Simulation summary

AlN, cerium atom occupying an aluminum lattice site, charge state q = 0, spin S = 1/2 by PBEsol (remark: sensitive to a small gap between the defect's levels) → on-site force constant of Ce along the softest direction 20.1 eV/Å², intermediate principal on-site spring constant k_mid of cerium 21.0 eV/Å², on-site force constant of Ce along the stiffest direction 21.0 eV/Å²